Formula	Symmetry	Functional	Calculated bandgap energy [eV]
HfWO5	Pmn21	PBE0@PBE	3.0